First-principles data

formula & symmetry & method & result \\
\hline
S2 Se2 V5 & C2/m, #12 & r2SCAN meta-GGA & mean Bader charge (V) 0.96 e; mean Bader charge (Se) -1.12 e; mean Bader charge (S) -1.29 e \\
La1 Mg3 Pd2 & P6/mmm, #191 & r2SCAN meta-GGA & mean Bader charge (La) 1.27 e; mean Bader charge (Mg) 1.29 e; mean Bader charge (Pd) -2.57 e \\
Ca1 Ga1 Pt2 Zn1 & I4̄m2, #119 & r2SCAN meta-GGA & mean Bader charge (Ca) 1.47 e; mean Bader charge (Pt) -1.26 e; mean Bader charge (Zn) 0.46 e; mean Bader charge (Ga) 0.59 e \\
Ga1 Mg3 Sr4 & P4/mmm, #123 & r2SCAN meta-GGA & mean Bader charge (Sr) 1.17 e; mean Bader charge (Mg) -1.03 e; mean Bader charge (Ga) -1.58 e \\
Cu1 Fe1 Zn4 & C2/m, #12 & r2SCAN meta-GGA & mean Bader charge (Fe) 0.08 e; mean Bader charge (Cu) -0.18 e; mean Bader charge (Zn) 0.03 e \\
Cr1 Eu1 Ge1 O5 & Pbam, #55 & r²SCAN+U & mean Bader charge (Eu) 2.07 e; mean Bader charge (Cr) 1.91 e; mean Bader charge (Ge) 2.49 e; mean Bader charge (O) -1.30 e \\
Ru1 Sc6 Te2 & P6̄2m, #189 & r2SCAN meta-GGA & mean Bader charge (Sc) 1.25 e; mean Bader charge (Ru) -3.73 e; mean Bader charge (Te) -1.90 e \\
Co2 Na5 O5 & C2/c, #15 & r²SCAN+U & mean Bader charge (Na) 0.86 e; mean Bader charge (Co) 1.24 e; mean Bader charge (O) -1.36 e \\